Computed values

Calculations on AlAg4Sc5 in P4/mmm with GGA-PBEsol yield a volume of 19.3 Å³ per atom. With r²SCAN, we obtain for Ir6ZrHfB in F-43m (biaxial ε_∥ = +3%, (001) plane) a density of states within about 0.2 eV of the Fermi level of 0.396 states/eV per atom, an energy relative to the unstrained cell of 39.09 meV/atom and a mean in-plane stress, positive in tension of 13.39 GPa. Calculations on Sn2AuPt9 in P4/mmm with r2SCAN+rVV10+SOC yield a density of states within about 0.4 eV of the Fermi level of 0.722 states/eV per atom. Calculations on Lu2Si2O7 in C2/m (at 3 GPa) with vdW-DF-cx yield a hole mass (harmonic mean over directions) of 2.563 m_e. With r2SCAN+rVV10, we obtain for PbSe in Cmcm (using the PbS cell parameters) (remark: doubtful) a hole mass (harmonic mean over directions) of 0.146 m_e. Experimentally, unstrained PbSe (Fm-3m) has a hole mass of 0.34 m_e (300 K). Calculations on W5Nb2Ta in Fmmm with TASK yield a density of states within about 0.4 eV of the Fermi level of 0.497 states/eV per atom. Calculations on RhNiCu2Al4 in Imma with r²SCAN yield a formation energy of -0.59 eV per atom. With OFR2, we obtain for MoZr7 in I4/mmm a density of states within about 0.2 eV of the Fermi level of 1.583 states/eV per atom.